Calculations on the reaction C8H17S* → C8H16 + SH* at a full inhibitor layer of 1-octanethiol (bound by OctSH → C8H17S* + ½ H2; 5.9 per nm²) on clean molybdenum (110) surface (in-plane cell area 1.54 nm²) with transition-state theory on rev-vdW-DF2//r2SCAN+rVV10 (remark: r2SCAN+rVV10 missed its lab check on layers' densities and losses; a higher saddle may lie on the way; with estimated vibrations) yield a Arrhenius activation energy of the forward reaction (250 °C) of 1.84 eV, a log10 of the rate constant of the forward reaction in s⁻¹ (250 °C) of -4.3 and a log10 of the reverse rate constant in s⁻¹ (250 °C) of 9.5. With transition-state theory on HSE06-D3(BJ)//r2SCAN+rVV10, we obtain for the reaction OctPO3H2* → OctPO3H2 at a full inhibitor layer of octylphosphonic acid (bound by OctPO3H2 + OH* → PC8H17O3* + H* + H2O; 5.0 per nm²) on amorphous HfO2 film surface with an areal OH density of 6.7/nm² (in-plane cell area 1.19 nm²) (remark: r2SCAN+rVV10 missed its lab check on layers' densities and losses; from a constrained structure, not a true saddle; one patch of a glass that a learned potential made; with estimated vibrations) a Arrhenius activation energy of the forward reaction (250 °C) of 0.53 eV and a log10 of the rate constant of the forward reaction in s⁻¹ (250 °C) of 8.4. With transition-state theory on rev-vdW-DF2//r2SCAN+rVV10, we obtain for the reaction C6H18NSi2* → CH3* + C5H15NSi2* at a full inhibitor layer of hexamethyldisilazane (bound by SiMe3(NHSiMe3) → Si2C6H18N* + ½ H2; 1.7 per nm²) on bare TiN(100) (1.78 nm² cell) (remark: r2SCAN+rVV10 missed its lab check on layers' densities and losses; an unconfirmed saddle; the saddle may be that of another motion; with estimated vibrations) a Arrhenius activation energy of the forward reaction (250 °C) of 1.60 eV, a log10 of the rate constant of the forward reaction in s⁻¹ (250 °C) of -2.0 and a log10 of the forward rate per site in s⁻¹, ignoring the reverse reaction (250 °C) of -2.0. With transition-state theory on r2SCAN+rVV10, we obtain for the reaction C3H4F3S* → C3H4F3* + S* at a full inhibitor layer of CF3C2H4SH (bound by CF3C2H4SH → C3H4SF3* + ½ H2; 5.7 per nm²) on bare Ru(0001) (1.57 nm² cell) (remark: this method missed its lab check on layers' densities and losses; with estimated vibrations) a Arrhenius activation energy of the forward reaction (250 °C) of 0.88 eV, a log10 of the prefactor of the forward reaction in s⁻¹ (250 °C) of 13.2, a log10 of the rate constant of the forward reaction in s⁻¹ (250 °C) of 4.7 and a log10 of the forward rate per site in s⁻¹, ignoring the reverse reaction (250 °C) of 4.7. With transition-state theory on optB88-vdW//r2SCAN+rVV10, we obtain for the reaction C3H4F3S* → C3H4F3* + S* at a full inhibitor layer of CF3C2H4SH (bound by CF3C2H4SH → C3H4SF3* + ½ H2; 6.1 per nm²) on bare W(110) (1.48 nm² cell) (remark: r2SCAN+rVV10 missed its lab check on layers' densities and losses; the top and products are at different molecules of the layer; with estimated vibrations) a Arrhenius activation energy of the forward reaction (250 °C) of 0.52 eV, a log10 of the rate constant of the forward reaction in s⁻¹ (250 °C) of 8.0 and a log10 of the forward rate per site in s⁻¹, ignoring the reverse reaction (250 °C) of 8.0. With transition-state theory on r2SCAN+rVV10, we obtain for the reaction C4H9S* → C4H8S + H* at a full inhibitor layer of diethyl sulfide (bound by Et2S → C4H9S* + ½ H2; 2.7 per nm²) on clean copper (111) surface (in-plane cell area 1.48 nm²) (remark: this method missed its lab check on layers' densities and losses) a Arrhenius activation energy of the forward reaction (250 °C) of 1.04 eV, a log10 of the prefactor of the forward reaction in s⁻¹ (250 °C) of 13.3, a log10 of the rate constant of the forward reaction in s⁻¹ (250 °C) of 3.3, a log10 of the reverse rate constant in s⁻¹ (250 °C) of 6.6, a Arrhenius activation energy of desorption of the gaseous product (250 °C) of 0.82 eV and a log10 of the prefactor of desorption of the gaseous product in s⁻¹ (250 °C) of 17.0. With transition-state theory on HSE06-D3(BJ)//r2SCAN+rVV10, we obtain for the reaction C6H11O* + H* → C6H12O at a full inhibitor layer of 3-hexyne (bound by hexyne + H* → C6H11*; 2.7 per nm²) on native oxide of tungsten, modeled as amorphous WO3 with 4.1 OH per nm² (in-plane cell area 1.46 nm²) (remark: r2SCAN+rVV10 missed its lab check on layers' densities and losses; one patch of a glass that a learned potential made) a Arrhenius activation energy of the forward reaction (250 °C) of 1.82 eV, a log10 of the rate constant of the forward reaction in s⁻¹ (250 °C) of -4.9, a log10 of the reverse rate constant in s⁻¹ (250 °C) of -0.2, a Arrhenius activation energy of desorption of the gaseous product (250 °C) of 1.14 eV and a log10 of the rate constant of desorption of the gaseous product in s⁻¹ (250 °C) of 8.3. Calculations on the reaction C4H12NSi* → CH3* + C3H9NSi* at a full inhibitor layer of bis(dimethylamino)dimethylsilane (bound by SiMe2(NMe2)2 → SiC4H12N* + C2H6N*; 1.3 per nm²) on bare cubic TaN(100), distorted (1.54 nm² cell) with transition-state theory on rev-vdW-DF2//r2SCAN+rVV10 (remark: r2SCAN+rVV10 missed its lab check on layers' densities and losses; a structure isn't fully relaxed; its electronic state is in doubt; the ideal slab's distortion is peculiar to this cell; with estimated vibrations) yield a Arrhenius activation energy of the forward reaction (250 °C) of 1.43 eV, a log10 of the rate constant of the forward reaction in s⁻¹ (250 °C) of -0.9 and a log10 of the forward rate per site in s⁻¹, ignoring the reverse reaction (250 °C) of -0.9. Calculations on the reaction C4H9S* → C4H8 + SH* at a full inhibitor layer of butanethiol (bound by BuSH + OH* → C4H9S* + H2O; 5.7 per nm²) on wurtzite-type CoO(0001) surface with a bridging OH coverage of 5.7 nm⁻² (model of the native oxide of Co) (in-plane cell area 1.40 nm²) with transition-state theory on rev-vdW-DF2//r2SCAN+rVV10 (remark: r2SCAN+rVV10 missed its lab check on layers' densities and losses; a lower path may exist; a structure isn't fully relaxed; this method nearly closes the oxide's gap) yield a Arrhenius activation energy of the forward reaction (250 °C) of 1.76 eV, a log10 of the rate constant of the forward reaction in s⁻¹ (250 °C) of -3.2 and a log10 of the reverse rate constant in s⁻¹ (250 °C) of 3.0.